Compound; Space group; Theory; Result
ordered FeSe₀.₅S₀.₅; P4mm; r2SCAN+rVV10 and HSE06; "largest longitudinal e 0.07 C/m²; largest longitudinal d 1.1 pC/N; largest shear d 2.2 pC/N; size of hydrostatic d 1.4 pC/N; largest longitudinal g 12.1 mV m/N; largest thickness coupling k2 0.1 %"
Ag2BeSiSe4; I-4; DFT (r2SCAN); "largest longitudinal e 0.25 C/m²; size of hydrostatic d 0.0 pC/N; largest longitudinal g 73.7 mV m/N; largest thickness coupling k2 0.7 %; largest clamped film e31f 0.36 C/m²; largest harvesting figure 1.6 GPa"
AgZnGaTe₃; Cm; r2SCAN+rVV10 and r2SCAN; "largest longitudinal e 0.11 C/m²; largest longitudinal d 2.2 pC/N; largest shear d 5.0 pC/N; size of hydrostatic d 0.7 pC/N; largest longitudinal g 20.8 mV m/N; largest thickness coupling k2 0.1 %"
ZnAl2Te4; I-4; r2SCAN+rVV10 and r2SCAN; "largest longitudinal e 0.08 C/m²; largest longitudinal d 1.2 pC/N; largest shear d 2.5 pC/N; size of hydrostatic d 0.0 pC/N; largest longitudinal g 14.4 mV m/N; largest thickness coupling k2 0.1 %"
Li8N2Te; I41md; DFT (r2SCAN); "largest longitudinal e 0.38 C/m²; largest longitudinal d 4.8 pC/N; largest shear d 11.5 pC/N; size of hydrostatic d 1.9 pC/N; largest longitudinal g 35.0 mV m/N; largest thickness coupling k2 1.1 %"
CsLaP₄O₁₂; P2₁; DFT (r2SCAN); "largest longitudinal e 0.10 C/m²; largest longitudinal d 1.9 pC/N; largest shear d 5.5 pC/N; size of hydrostatic d 0.3 pC/N; largest longitudinal g 34.6 mV m/N; largest thickness coupling k2 0.2 %"
lithium tellurate; P4₁22; DFT (r2SCAN); "largest longitudinal e 0.00 C/m²; largest longitudinal d 0.0 pC/N; largest shear d 1.5 pC/N; size of hydrostatic d 0.0 pC/N; largest longitudinal g 0.0 mV m/N; largest thickness coupling k2 0.0 %"
defect chalcopyrite manganese gallium sulfide; -; r2SCAN and HSE06; "largest longitudinal e 0.15 C/m²; largest longitudinal d 2.3 pC/N; largest shear d 7.0 pC/N; size of hydrostatic d 0.0 pC/N; largest longitudinal g 32.1 mV m/N; largest thickness coupling k2 0.3 %"
BaCaMgSbP; Cmc21; r2SCAN+rVV10 and r2SCAN; "largest longitudinal e 0.61 C/m²; largest longitudinal d 15.9 pC/N; largest shear d 34.5 pC/N; size of hydrostatic d 4.4 pC/N; largest longitudinal g 103 mV m/N; largest thickness coupling k2 4.2 %"
2H-zinc(II) selenide; -; DFT (r2SCAN); "largest longitudinal e 0.05 C/m²; largest longitudinal d 0.7 pC/N; largest shear d 1.6 pC/N; size of hydrostatic d 0.6 pC/N; largest longitudinal g 9.1 mV m/N; largest thickness coupling k2 0.0 %"
aluminium telluride; Cc; r2SCAN+rVV10 and r2SCAN; "largest longitudinal e 0.18 C/m²; largest longitudinal d 3.3 pC/N; largest shear d 5.0 pC/N; size of hydrostatic d 1.4 pC/N; largest longitudinal g 40.0 mV m/N; largest thickness coupling k2 0.6 %"
Al₅Sb₃Se₃; Pmm2; r2SCAN+rVV10 and r2SCAN; "largest longitudinal e 0.17 C/m²; largest longitudinal d 2.7 pC/N; largest shear d 7.2 pC/N; size of hydrostatic d 0.7 pC/N; largest longitudinal g 32.6 mV m/N; largest thickness coupling k2 0.4 %"
Te2SO7; Pmn21; r2SCAN+rVV10 and r2SCAN; "largest longitudinal e 0.95 C/m²; largest longitudinal d 14.8 pC/N; largest shear d 8.6 pC/N; size of hydrostatic d 20.6 pC/N; largest longitudinal g 104 mV m/N; largest thickness coupling k2 11.3 %"
Na₂Zn₂Si₂O₇; Ama2; DFT (r2SCAN); "largest longitudinal e 0.55 C/m²; largest longitudinal d 5.5 pC/N; largest shear d 13.1 pC/N; size of hydrostatic d 0.5 pC/N; largest longitudinal g 78.6 mV m/N; largest thickness coupling k2 3.3 %"
Cu₂CdGeSe₂S₂; Fmm2; DFT (r2SCAN); "largest longitudinal e 0.28 C/m²; largest longitudinal d 3.3 pC/N; largest shear d 6.2 pC/N; size of hydrostatic d 1.5 pC/N; largest longitudinal g 29.6 mV m/N; largest thickness coupling k2 0.6 %"
CaH4C4O6; C2221; DFT (r2SCAN); "largest longitudinal e 0.01 C/m²; largest longitudinal d 0.7 pC/N; largest shear d 10.1 pC/N; size of hydrostatic d 0.0 pC/N; largest longitudinal g 15.2 mV m/N; largest thickness coupling k2 0.0 %"